Computed values

formula & space group & system & method & remark & result & observed \\
\hline
PbI2 & - & sheet, two layers, turned 180°, I over a deeper I & PBE+D3(BJ) & - & E_vac − E_VBM 6.23 eV & - \\
ordered Hf0.25Ti0.25Zr0.5N & Cm, No. 8 & 1/1 superlattice & PBE & - & volume per atom 11.5 Å³ per atom & - \\
GaTe & - & sheet, parallel-stacked bilayer with Te in the hollow position & r2SCAN & doubtful & E_vac − E_VBM 5.04 eV & - \\
ordered Hf0.5Zr0.5O2 & I-4m2, No. 119 & 1/1 superlattice & PBEsol & - & volume per atom 14.0 Å³ per atom & - \\
ordered SnPbSeTe0.5S0.5 & P4/mmm, No. 123 & 1/1 superlattice & SevenNet-l3i5 (machine-learned potential) & - & E_form -0.43 eV atom⁻¹ & - \\
ordered Sn0.25Si0.75 & Pmn21, No. 31 & - & PBE & - & volume per atom 23.8 Å³ per atom & - \\
In2Te3 & - & sheet, bilayer, parallel stacking, Te over In & rVV10 & - & density of states within about 0.2 eV of the Fermi energy 0.553 states/eV per atom & - \\
CoNiPtCu3 & P3m1, No. 156 & 2/2 superlattice & PBEsol & - & E_form 0.04 eV atom⁻¹ & - \\
HfScN2 & P4/mmm & 3 + 3 superlattice & PBE & - & crystal density 9.000 g/cm³; average nearest-neighbor distance 2.224 angstrom; unit-cell parameter a 3.203 angstrom; c 13.57 angstrom; Hf–neighbour distance averaged over the 6 closest atoms 2.266 angstrom; Sc–neighbour distance averaged over the 6 closest atoms 2.262 angstrom & - \\
NiSn & P63/mmc, No. 194 & - & MACE-MPA-0 (machine-learned potential) & - & E_form -0.25 eV atom⁻¹ & NiSn (phase not stated): formation enthalpy = -62.7 kJ/mol (298 K) \\
BSb & - & sheet & rev-vdW-DF2 & - & unit-cell parameter a 3.721 angstrom; average nearest-neighbor distance 2.148 angstrom; thickness d from the bottommost to the topmost atom 0.000 angstrom & - \\
FeNiSeTe & P-6m2, No. 187 & 4/4 superlattice & PBE & - & net magnetization 0.55 μ_B/atom & - \\
InGaS2 & - & sheet, two layers, turned 180°, S over a hollow & LDA & doubtful & E_vac − E_VBM 5.76 eV & - \\
TaWMo4 & Cmmm & 1 + 1 superlattice & PBE & - & density of states within about 0.4 eV of the Fermi energy 0.536 states/eV per atom & - \\
CuI & - & sheet, two layers, turned 180°, I over a hollow & PBE+D3(BJ) & - & bilayer binding energy 0.322 J/m^2 & - \\
Cu3TeSe & Pm, No. 6 & 2/2 superlattice & PBEsol & - & volume per atom 17.5 Å³ per atom & - \\